Q: What does CCSD(T)//PBE0-D3(BJ) give for the gas-phase reaction GeCl4 + NH3 → GeCl3(NH2) + HCl (remark: not checked against measurements; the barrier from the reactants' complex may be much higher)?
A: The enthalpy of activation at 298 K (one step, relative to separated reactants) is 72.1 kJ/mol.

Task: estimate the r2SCAN-D4//ωB97X-D3(BJ) result for the gas-phase dissociative ionization e⁻ + MoCl(NCMe)2 → MoCl(NCMe) + MeCN⁺ + 2 e⁻ (NCMe: acetonitrile) (remark: not checked against measurements; a ground state's spin is unsure).
Answer: reaction threshold energy from thermochemistry at 0 K 12.01 eV